{"formula": "AsSbSeTe2", "sg": "Imm2, #44", "xc": "PBE+D3", "density of electronic states g(E) within roughly 0.2 eV on either side of the Fermi level [states/eV per atom]": 0.548}
{"formula": "Ti4S5Se3", "sg": "P3m1", "xc": "optB88-vdW", "density of electronic states g(E) within roughly 0.4 eV on either side of the Fermi level [states/eV per atom]": 0.367}